crystal & case & functional & remark & result \\
\hline
boron substituting for silicon with added hydrogen close to the interface between SiO2 and Si(001) & at a depth of 7.8 Å in the Si from interface 1 & TASK & one site in one model; one charge is only metastable; the passivant doesn't stay bonded at the defect; the same calculation in HSE06 missed its lab check & transition level above valence band of Si (-1/-2) 1.45 eV \\
a Si vacancy with added H near the interface of Si4O5N2 on Si(001) & 1.0 Å into the Si from interface 1 & HSE06 & one site in one model; the passivant doesn't stay bonded at the defect; the defect moves or rebonds away from this site; this method missed its lab check & transition level above valence band of Si (+1/0) 0.76 eV \\
an O vacancy near the interface of HfO2/SiO2 on Si(001) & 2.8 Å into the amorphous HfO2 from interface 3, the second interface of SiO2 with HfO2, at a site bonded to 4 Hf & HISS & one site in one model; a metastable level in HSE06; the defect moves or rebonds away from this site; a nearby site is lower; a lower state of another sort isn't counted; a lower structure may be missing; the same calculation in HSE06 missed its lab check & transition level above valence band of Si (+2/+1) 1.33 eV \\
complex of one nitrogen vacancy and 2 hydrogen atoms near the interface of Si3N4 on Si(001) & 0.3 Å into the a-Si3N4 from interface 1 & TASK & one site in one model; one charge is only metastable; the passivant doesn't stay bonded at the defect; the same calculation in HSE06 missed its lab check & transition level above valence band of Si (+2/+1) -1.71 eV \\
carbon substituting for silicon with added hydrogen close to the interface between HfO2 and Si(001) & distance from interface 1 3.2 Å, within Si, upper (001) face adjoining HfO2 & TASK & one site in one model; a metastable level in HSE06; the same calculation in HSE06 missed its lab check & transition level above valence band of Si (0/-1) 0.53 eV \\